HSE06 gives a neutral N vacancy (site 3 of 3) in Sc6N5 (space group C2/m) (33-atom cell) an average DOS within approximately ±0.4 eV of the Fermi level of 0.230 states/eV per atom.
r2SCAN+D3(BJ) predicts that Sn substituting for Bi in BiTeSe4 (space group P-1) (1 in 6) has an average DOS within approximately ±0.4 eV of the Fermi level of 0.419 states/eV per atom.
PBEsol predicts that Sc₃GeTe₂ (space group C2/c, no. 15) has an average DOS within approximately ±0.4 eV of the Fermi level of 0.388 states/eV per atom.
HSE06 gives Sc replacing Ca (ScCa) in Ca₂Pd₂Si (space group Fdd2, no. 43) (on 1 of 12 sublattice sites) an average DOS within approximately ±0.4 eV of the Fermi level of 0.352 states/eV per atom.
r2SCAN gives Hf₃Zr₅N₈ (space group R-3m, no. 166) an average DOS within approximately ±0.4 eV of the Fermi level of 0.313 states/eV per atom.
HSE06 predicts that Ge replacing C (GeC) in discandium carbide (space group P-3m1, no. 164) (x_Ge = 11.1%) has an average DOS within approximately ±0.4 eV of the Fermi level of 0.581 states/eV per atom.
r2SCAN predicts that antiperovskite Sc₃InN (space group Pm-3m, no. 221) has an average DOS within approximately ±0.4 eV of the Fermi level of 0.460 states/eV per atom.
r2SCAN gives P replacing S (PS) (4-fold site) in covellite copper(II) sulfide (x_P = 16.7%) an average DOS within approximately ±0.4 eV of the Fermi level of 0.328 states/eV per atom.
r2SCAN-L gives TiIr₂Ga (space group P4/mmm, no. 123) an average DOS within approximately ±0.4 eV of the Fermi level of 0.533 states/eV per atom.
PBEsol gives Sc₁₄Hf₁₄Ir₁₉Pd₂ (space group P1, no. 1) (two widely spaced dopants) an average DOS within approximately ±0.4 eV of the Fermi level of 0.456 states/eV per atom.
r2SCAN gives Al replacing Zn (AlZn) in MnNi₆Zn (space group P4/mmm, no. 123) (on 1 of 4 sublattice sites) an average DOS within approximately ±0.4 eV of the Fermi level of 0.680 states/eV per atom, a spin polarization ratio near the Fermi energy of -40.28 %, a total spin magnetic moment of the cell of 26.29 μB and a highest spin moment of any atom of 3.561 μB.
r2SCAN predicts that Cd replacing In (CdIn) (site 4 of 4) in In₄Ga₂N₃As₃ (space group P3m1, no. 156) (on 1 of 16 sublattice sites) has an average DOS within approximately ±0.4 eV of the Fermi level of 0.127 states/eV per atom.